{"compound": "amorphous gallium-zinc oxide (2:1 Ga:Zn)", "system": "Ga atom (bonded to 4 O; 2.62 Å from the defect) at interstitial H (charge -1; as a hydroxyl; nearest metals Ga at 2.4 Å, Ga at 2.4 Å, Ga at 2.5 Å, Ga at 2.5 Å and Ga at 2.6 Å)", "method": "r²SCAN", "remark": "not checked against measurements; a learned potential made the glass; metals trap two of the electrons, and in HSE06 such forms are almost never as stable as charge +1; without the cell's charged background, about 0.2 eV higher per unit of positive charge; with the core hole its sign may differ", "initial-state Ga 1s binding-energy shift (relative to its element's mean in the defect-free film) [eV]": 0.09, "initial-state Ga 1s binding-energy shift (relative to the same atom without the defect) [eV]": 0.28}
{"compound": "the aqueous cleavage of the Si-N bond of Si(NHSiH3)3-NH2 (a cluster model of silicon nitride) by OH⁻ with N(CH3)4⁺", "system": "3 further explicit waters, etchant at 1 mol/L, its parts already together, associative path", "method": "PBE0-D3(BJ)/SMD//B3LYP-D4", "remark": "this method missed its lab check; the change with temperature is unreliable; ωB97M-V's Si-N barriers are far below those from measured etch rates", "log10 of the Eyring rate per bond in s⁻¹ (80 °C, 1 mol/L of preassociated etchant)": 3.6}
{"compound": "Li2Pt", "space_group": "P6/mmm", "method": "RPBE", "remark": "not checked against measurements; the lattice has imaginary phonons at 295 K in one or more functionals", "ballistic conductance per area (across the (0001) plane) [×10¹⁵ S/m²]": 0.836, "ballistic conductance per area (across the (10-10) plane) [×10¹⁵ S/m²]": 0.320, "ballistic conductance per area (across the (11-20) plane) [×10¹⁵ S/m²]": 0.311, "ballistic conductance per area (across the (10-11) plane) [×10¹⁵ S/m²]": 0.698, "ballistic conductance per area (mean over all planes) [×10¹⁵ S/m²]": 0.543}
{"compound": "CH2(ads) → CH(ads) + H(ads) on Al-terminated θ-phase CuAl2(001)", "method": "r2SCAN+rVV10//rev-vdW-DF2", "remark": "the same calculation in rev-vdW-DF2 missed its lab check; the surface itself rearranges", "activation barrier from the adsorbed reactant [eV]": 1.60}
{"compound": "vacancy-compensated Sr-doped Pca2₁ ZrO2, Sr on 3.12% of cation sites and vacancies on 1.56% of O sites", "system": "+1% biaxially strained (111) film, disorder represented by a single Zr31SrO63 SQS, concerted polarization flip via Pbcm as the oxygens pass between cations from one side of their plane to the other", "method": "HSE06 on r2SCAN+rVV10 geometries", "remark": "not checked against measurements", "switching barrier [meV per formula unit]": 162.4}
{"compound": "single Al adatom on a free monolayer of MoS2, with one top S in 16 missing", "system": "non-reacted adsorption configuration", "method": "r2SCAN+rVV10", "remark": "this method missed its lab check", "binding energy against the free atom (positive if bound) [eV]": 2.98}
{"compound": "Be-doped tetragonal (P42/nmc) ZrO2 with Be on 9.38% of cation sites and compensating vacancies on 4.69% of O sites", "system": "0 GPa, Zr29Be3O61 quasirandom supercell, single configuration", "method": "HSE06 on r2SCAN+rVV10 geometries", "remark": "not checked against measurements; a more distorted form of the stress-free polar phase is lower; the tetragonal cell is distorted, and is tetragonal only on average", "highest filled level relative to the polar Pca21 phase's (aligned at the anions) [eV]": -0.10, "lowest empty level relative to the polar Pca21 phase's (aligned at the anions) [eV]": 0.16}
{"compound": "GaP", "space_group": "F-43m", "system": "Be on Ga's site at the antiphase boundary on (110), after sliding sideways from the ideal structure, charge -1", "method": "HSE06 on r2SCAN geometries (VASP)", "remark": "not checked against measurements", "segregation energy (on the site nearest the fault plane, negative if bound) [eV]": 0.298, "segregation energy (on the lowest site near the fault, negative if bound) [eV]": -0.007}
{"compound": "Si(111) with an on-top Cl monolayer (one per top Si) in which F replaces Cl at an areal density of 7.8 nm⁻²", "system": "recoil ejection of SiF from the surface, surface-normal impulse toward the vacuum on all of SiF, linked to the slab by 3 Si–Si bonds, its Si located 1.61 Å below the uppermost atom, 1.15 nm² cell at 0 K", "method": "r2SCAN molecular dynamics", "remark": "not checked against measurements", "outward kinetic energy left to the SiF once it has escaped (estimated after a recoil of 7.584 eV) [eV]": 0.35, "outward kinetic energy left to the SiF once it has escaped (estimated after a recoil of 8.812 eV) [eV]": 1.76}
{"compound": "gaseous Ru(allyl)Cl(CO)2⁺", "system": "doublet, cation of: (allyl)dicarbonylchlororuthenium", "method": "ωB97X-D3(BJ)", "smallest C-Ru-allyl angle [degrees]": 98, "largest C-Ru-allyl angle [degrees]": 118, "Cl-Ru-allyl angle [degrees]": 135}
{"compound": "α-quartz silica", "space_group": "P3_221, #154", "system": "Pt interstitial defect (Pt_i), defect charge of 0", "method": "r²SCAN", "remark": "such values missed their lab check", "initial-state O 1s binding-energy shift from the perfect crystal (one atom 2.0 Å from the defect's centre) [eV]": 0.75, "initial-state O 1s binding-energy shift from the perfect crystal (one atom 2.1 Å from the defect's centre) [eV]": 1.61, "initial-state O 1s binding-energy shift from the perfect crystal (one atom 2.9 Å from the defect's centre, the lower in value of 2 sorts there) [eV]": -0.58, "initial-state O 1s binding-energy shift from the perfect crystal (one atom 2.9 Å from the defect's centre, the higher in value of 2 sorts there) [eV]": 0.05, "initial-state O 1s binding-energy shift from the perfect crystal (one atom 3.0 Å from the defect's centre, the lower in value of 2 sorts there) [eV]": 0.18, "initial-state O 1s binding-energy shift from the perfect crystal (one atom 3.0 Å from the defect's centre, the higher in value of 2 sorts there) [eV]": 0.31}
{"compound": "tetragonal P42/nmc ZrO2", "system": "epitaxially strained to the (011) plane of the polar phase at 0% biaxial strain, in its own lowest-energy orientation", "method": "r²SCAN", "remark": "not checked against measurements", "shortest edge of the pseudocubic cell [Å]": 5.086, "middle edge of the pseudocubic cell [Å]": 5.086, "longest edge of the pseudocubic cell [Å]": 5.286}
{"compound": "the gas-phase dissociation VOBr → VBr + O", "method": "PBE0-D3(BJ)//ωB97X-D3(BJ)", "remark": "not checked against measurements", "bond dissociation energy at 0 K [eV]": 6.20}
{"compound": "interstitial H in amorphous Ga-Zn oxide (Ga:Zn = 1:2)", "system": "156-atom sample no. 5", "method": "HSE06 + transition-state theory with r2SCAN prefactors", "remark": "a learned potential made the glass; the activation energy is too high, to judge by measurements", "log10 of the defect's diffusivity in cm²/s (charge +1, at 100 °C)": -20.3, "log10 of the defect's diffusivity in cm²/s (charge +1, at 200 °C)": -16.4, "log10 of the defect's diffusivity in cm²/s (charge +1, at 300 °C)": -13.8, "log10 of the defect's diffusivity in cm²/s (charge +1, at 400 °C)": -12.0}
{"compound": "AlP", "space_group": "F-43m", "system": "inclusion of four hexagonally stacked layers on (111), both faces together", "method": "HSE06 on r2SCAN geometries", "remark": "not checked against measurements", "fault energy [mJ/m²]": 40.8}
{"compound": "gas-phase reaction BCl2(O2CH) → BHCl2 + CO2", "method": "transition-state theory on CCSD(T)//PBE0-D3(BJ)", "remark": "not checked against measurements", "log10 of the high-pressure rate constant in s⁻¹ (200 °C)": -6.8, "log10 of the high-pressure rate constant in s⁻¹ (300 °C)": -3.4, "log10 of the high-pressure rate constant in s⁻¹ (400 °C)": -1.0}
{"compound": "Hf–O bond cleavage in Hf(OH)2F-OHf(OH)3 (a cluster model of HfO2) by H2O2 in aqueous solution with the reagent's O–O bond left intact", "system": "explicit solvation by 3 further H2O, 1 mol dm⁻³ etchant, mechanism in which the metal first coordinates the new ligand", "method": "ωB97M-V/SMD//B3LYP-D4", "remark": "this method missed its lab check; the metal has fewer neighbors than in many solids, so may react far more easily than its film; the metal may hold too few waters; ωB97M-V's barriers on metals are below measured ones; forms with a further bridge, which can be much lower, were left out", "gas-phase electronic part of the Gibbs energy barrier at 25 °C [kJ/mol]": 54.5, "continuum solvation part of the Gibbs energy barrier at 25 °C [kJ/mol]": 9.9, "zero-point part of the Gibbs energy barrier at 25 °C [kJ/mol]": -4.7, "thermal enthalpy part of the Gibbs energy barrier at 25 °C [kJ/mol]": 0.4, "entropic (-TΔS) part of the Gibbs energy barrier at 25 °C [kJ/mol]": -2.4}
{"compound": "solution equilibrium Cl^- + [CeCl(H2O)7]^3+ <=> [CeCl2(H2O)6]^2+ + H2O with water as the solvent", "method": "r2SCAN-D4/SMD//B3LYP-D4 with no outer waters", "remark": "the same calculation in ωB97M-V/SMD missed its lab check; the method's mean absolute error on like measurements is 8.8 log units", "log10 of the binding constant at 25 °C": 11.9}
{"compound": "zinc interstitial in amorphous Ta2O5", "system": "charge state +2, averaged over cells", "method": "HSE06 on r2SCAN geometries", "remark": "not checked against measurements; a learned potential made the glass", "barrier to migrate 10 Å from its lowest site [eV]": 1.41}
{"compound": "hexagonal VSi2 (vanadium disilicide)", "space_group": "P6_222, #180", "system": "randomly distributed V vacancies, 12.2 defects per 100 lattice sites, i.e. 37% of the V sublattice, static lattice, directionally averaged", "method": "LDA + Kubo-Greenwood on PBEsol geometries", "remark": "not checked against measurements; the host has few or slow carriers, so it may be off severalfold", "residual resistivity [μΩ cm]": 203, "residual resistivity per defect concentration [μΩ cm per % of sites]": 17}
{"compound": "amorphous SiOCN with 11 at.% H (Si40O40N18C10H14 model)", "system": "reaction Si-N + HCl → Si-Cl + H-N of one molecule with one Si-N bond, one typical 1.81 Å Si–N bond, bonded neighbours: 2 O and 2 N for the target Si, 3 Si for the outgoing N, whose back-bonds lie at 106° and 127° to the bond", "method": "r2SCAN+rVV10", "remark": "this method missed its lab check on reaction energies; the glass is a bond-switching model", "reaction energy (from the free gas and the empty glass, negative if favourable) [eV]": 0.83}
{"compound": "gas-phase reaction W((CH3)3CN)2(N(CH3)2)2 → W((CH3)3CN)2(N(CH3)2) + N(CH3)2", "method": "ωB97M(2)//PBE0-D3(BJ)", "remark": "not checked against measurements", "reaction enthalpy at 298 K [kJ/mol]": 359.9}
{"compound": "NdInO3 perovskite", "system": "Pnma structure fully optimized at 0 GPa, pseudocubic axes chosen so that a ≤ b ≤ c", "method": "LDA", "remark": "the same calculation in PBEsol on the r2SCAN+rVV10 structure missed its lab check", "optical permittivity along a": 4.65, "optical permittivity along b": 4.88, "optical permittivity along c": 4.88}
{"compound": "zinc-blende Ge0.5Si0.5", "space_group": "F-43m, #216", "system": "In-on-Ge substitution (In_Ge), modeled as ordered, q = -1 defects at 1E20/cm³, no phonon scattering by electrons or holes", "method": "r2SCAN + T-matrix and Boltzmann transport", "remark": "this method missed its lab check on dopants that give free carriers; the real, disordered material conducts heat much less well", "reduction of the lattice thermal conductivity at 300 K [%]": 52, "added thermal resistivity at 300 K [m K/kW]": 8.6}
{"compound": "vapor-phase ligand metathesis of TaBr5 with Si2H6 giving TaHBr4 and SiH3SiH2Br", "method": "transition-state theory with Eckart tunneling on r2SCAN-D4//ωB97X-D3(BJ)", "remark": "not checked against measurements", "log10 of the rate constant in cm³ molecule⁻¹ s⁻¹ (100 °C, high-pressure limit)": -25.0, "log10 of the rate constant in cm³ molecule⁻¹ s⁻¹ (200 °C, high-pressure limit)": -22.8, "log10 of the rate constant in cm³ molecule⁻¹ s⁻¹ (300 °C, high-pressure limit)": -21.3, "log10 of the rate constant in cm³ molecule⁻¹ s⁻¹ (400 °C, high-pressure limit)": -20.3}
{"compound": "gas-phase dissociation AlMe(vinyl)⁻ → AlMe + C2H3⁻", "method": "ωB97M-V//ωB97X-D3(BJ)", "remark": "not checked against measurements", "dissociation energy at 0 K [eV]": 2.49}
{"compound": "Si–O bond cleavage in Si(OH)3-OSiH3 (a cluster model of SiO2) by HF in aqueous solution", "system": "associative pathway, 3 additional explicit waters, etchant concentration 1 mol/L", "method": "ωB97M-V/SMD//B3LYP-D4", "remark": "this method missed its lab check", "Gibbs energy of the reactant complex relative to the separated reactants (25 °C) [kJ/mol]": 18.7, "Gibbs energy of the first transition state relative to the separated reactants (Si-F forms and 2 H transfers, 25 °C) [kJ/mol]": 56.7, "Gibbs energy of the first intermediate relative to the separated reactants (adduct, 25 °C) [kJ/mol]": 36.4, "Gibbs energy of the second intermediate relative to the separated reactants (adduct, 25 °C) [kJ/mol]": 40.4, "Gibbs energy of the product complex relative to the separated reactants (25 °C) [kJ/mol]": 11.7}
{"compound": "vacancy-compensated Ga-doped Pca2₁ ZrO2, Ga on 6.25% of cation sites and vacancies on 1.56% of O sites", "system": "(111)-oriented film at +2% biaxial strain, single Zr30Ga2O63 special quasirandom structure", "method": "r²SCAN", "remark": "not checked against measurements; the polar phase is strongly distorted", "lattice constant a [Å]": 5.325, "lattice constant b [Å]": 5.098, "lattice constant c [Å]": 5.111}
{"compound": "gaseous GaMe3(NCMe)", "system": "name: (acetonitrile)trimethylgallium", "method": "ωB97M-V without VV10//ωB97X-D3(BJ)", "remark": "not checked against measurements", "mean static electronic polarizability [Å³]": 15.1}
{"compound": "gaseous TiCl3(OMe)", "system": "name: trichloro(methoxo)titanium", "method": "binary-encounter-Bethe (BEB) theory on Hartree-Fock orbitals with an ωB97M-V threshold", "remark": "not checked against measurements; Hartree-Fock's electronic state may differ from DFT's", "total electron-impact ionization cross section at 100 eV [Å²]": 15.4, "total electron-impact ionization cross section at 200 eV [Å²]": 12.4, "total electron-impact ionization cross section at 500 eV [Å²]": 7.32, "total electron-impact ionization cross section at 1000 eV [Å²]": 4.45}
{"compound": "freestanding (100)-oriented Hf0.5Zr0.5O2 thin film 6 cation layers thick, cut from the ferroelectric orthorhombic Pca2_1 phase", "system": "[001] polar axis, layer-by-layer Hf/Zr ordering, adsorbate-free (2×1) cell", "method": "one-shot HSE06 on r2SCAN+rVV10 orbitals and geometries", "remark": "not checked against measurements", "surface energy (mean of both faces) [J/m2]": 1.42, "energy relative to the bulk monoclinic (P21/c) phase [meV per cation]": 443.4, "energy of the crystal that it was cut from relative to the bulk monoclinic (P21/c) phase [meV per cation]": 66.1}
{"compound": "monoclinic gallium(III) oxide", "system": "Al-on-Ga substitution (Al_Ga), tetrahedrally coordinated Ga site, neutral charge state, defect density 1×10^20 cm^-3, orientational average", "method": "r2SCAN + T-matrix and Boltzmann transport", "remark": "this method missed its lab check", "lattice thermal conductivity at 200 K [W/(m K)]": 29.6, "lattice thermal conductivity at 400 K [W/(m K)]": 12.9, "lattice thermal conductivity at 600 K [W/(m K)]": 8.40}